Q: What does LAK give for neutral Al on the Pt site in CaPtPdAl2 (P4/nmm) (40-atom host supercell, chemical potentials taken from the elemental phases) (remark: doubtful: it includes the strain energy of another functional's geometry)?
A: The defect formation enthalpy ΔHf is 2.7 eV.

Q: What does r2SCAN give for the neutral Al self-interstitial in SrAl2As2 (R-3m) (35-atom host supercell, chemical potentials taken from the elemental phases)?
A: The defect formation enthalpy ΔHf is 2.5 eV.

Task: estimate the r2SCAN result for neutral Cu on the Sn site (site 1 of 3) in Au2Cu3InSn6 (P-3m1) (36-atom host supercell, chemical potentials taken from the elemental phases).
Answer: defect formation enthalpy ΔHf 0.2 eV

Q: What does MACE-MPA-0+D3(BJ) (machine-learned potential) give for a neutral Zn-on-Cd antisite in CdSnZnO3 (P21/m) (24-atom cell, from the pure elements) (remark: doubtful: it relaxed to a cell whose proportions differ from the given one's by over 8%)?
A: The defect formation enthalpy ΔHf is 0.1 eV.

Q: What does PBEsol give for the neutral Cu vacancy (site 2 of 3) in Cu6NbWTe8 (P-4m2) (32-atom host supercell, chemical potentials taken from the elemental phases)?
A: The defect formation enthalpy ΔHf is 0.1 eV.

Task: estimate the PBEsol result for the neutral Pt vacancy in MgPtAl (Pnma) (24-atom host supercell, chemical potentials taken from the elemental phases).
Answer: defect formation enthalpy ΔHf 2.9 eV

Task: estimate the r2SCAN result for the neutral Cu vacancy in Sc8PdCu2 (C2/m) (33-atom host supercell, chemical potentials taken from the elemental phases).
Answer: defect formation enthalpy ΔHf 1.4 eV

Q: What does vdW-DF-cx give for the neutral Sb vacancy (site 4 of 4) in GaAl3Sb4 (Cc) (32-atom host supercell, chemical potentials taken from the elemental phases) (remark: doubtful: it includes the strain energy of another functional's geometry)?
A: The defect formation enthalpy ΔHf is 3.1 eV.

Q: What does HSE06 give for a neutral Ar interstitial in Ba2Mg4Sn3Sb (P-4m2) (30-atom cell, from the pure elements) (remark: doubtful: it includes the strain energy of another functional's geometry)?
A: The defect formation enthalpy ΔHf is 3.8 eV.

Q: What does HSE06 give for a neutral Cr-on-Ir antisite in CrIrAl2 (Fm-3m) (32-atom cell, from the pure elements) (remark: doubtful: it includes the strain energy of another functional's geometry)?
A: The defect formation enthalpy ΔHf is 3.1 eV.

Task: estimate the PBEsol result for the neutral La vacancy (next to 2 C, 1 N and 3 O) in La6CN2O3 (C2/m) (36-atom host supercell, chemical potentials taken from the elemental phases).
Answer: defect formation enthalpy ΔHf 3.9 eV

Task: estimate the TM result for a neutral Te-on-Sr antisite (next to 2 Bi and 4 Te) in Sr4BiTe3 (Pm-3m) (32-atom cell, from the pure elements) (remark: doubtful: it includes the strain energy of another functional's geometry).
Answer: defect formation enthalpy ΔHf 3.4 eV

Task: estimate the PBEsol result for the neutral Ag vacancy (site 2 of 3) in HfAg3 (P4/nmm) (hafnium-rich, 32 atoms/cell).
Answer: defect formation enthalpy ΔHf 0.7 eV

Q: What does r²SCAN+SOC give for neutral La on the Ga site in LaIr2Ga2 (I4/mmm) (25-atom host supercell, chemical potentials taken from the elemental phases) (remark: doubtful: it includes the strain energy of another functional's geometry)?
A: The defect formation enthalpy ΔHf is 2.3 eV.

Q: What does MACE-MPA-0 (machine-learned potential) give for the neutral As vacancy in La2AsSe (R-3m) (28-atom host supercell, chemical potentials taken from the elemental phases)?
A: The defect formation enthalpy ΔHf is 4.0 eV.

Task: estimate the r²SCAN+SOC result for the neutral Ge vacancy in SrCuGe (P63/mmc) (24-atom host supercell, chemical potentials taken from the elemental phases).
Answer: defect formation enthalpy ΔHf 1.8 eV